DFT results

Crystal & Symmetry & Case & Functional & Remark & Result \\
\hline
β-Si₃N₄ & P6₃/m, no. 176 & Hf_{Si}-C_{Si} associate, charge -3, spin 1/2, about C1 symmetry & r²SCAN on HSE06 geometries & - & total spin population on the C atoms 0.53 electrons; total spin population on the Hf atoms 0.07 electrons; total spin population on the N atoms 0.29 electrons; total spin population on the Si atoms 0.11 electrons \\
4H-SiC & P63mc & Pt on Si's site, 4H polytype, charge -2, spin 1, on the hexagonal site of Si, about C3v symmetry & DD-PBE0 on HSE06 geometries & the ground state is unsure & total spin population on the C atoms 0.97 electrons; total spin population on the Pt atoms 0.73 electrons; total spin population on the Si atoms 0.31 electrons \\
C & Fd-3m & O on C's site next to Sn on C's site, charge -1, spin 1/2, about C1 symmetry & HSE06 & - & total spin population on the C atoms 0.91 electrons; total spin population on the O atoms 0.09 electrons; total spin population on the Sn atoms 0.01 electrons \\
Hf1 O4 Zr1 & Pc, no. 7 & N_{O}-C_{O} associate, polar orthorhombic phase, Hf and Zr in alternate (001) planes, charge 0, spin 1/2, on the O site with 2 Hf and 2 Zr at a mean 2.19 Å and the O site with 2 Hf and 2 Zr at a mean 2.19 Å, about C1 symmetry & PBEsol on HSE06 geometries & - & total spin population on the C atoms 0.48 electrons; total spin population on the Hf atoms 0.17 electrons; total spin population on the N atoms 0.17 electrons; total spin population on the O atoms 0.17 electrons; total spin population on the Zr atoms 0.03 electrons \\
monoclinic HfO₂ & P2₁/c, no. 14 & La_{Hf}-C_{O} associate, charge 0, spin 1/2, on the O site with 4 Hf at a mean 2.20 Å, about C1 symmetry & r²SCAN on HSE06 geometries & - & total spin population on the C atoms 0.59 electrons; total spin population on the Hf atoms 0.08 electrons; total spin population on the La atoms 0.03 electrons; total spin population on the O atoms 0.31 electrons \\